Computed values

According to GGA-PBEsol, the dilute limit of Rh doping in orthorhombic yttrium tantalum nitride (YTa₂N₄) in Cmcm, #63 has a heat of solution of Rh on Ta's site of 2.28 eV, a heat of solution of Rh on Ta's site at saturation of 2.51 eV and a change of volume by one atom of Rh on Ta's site of -1.3 Å³.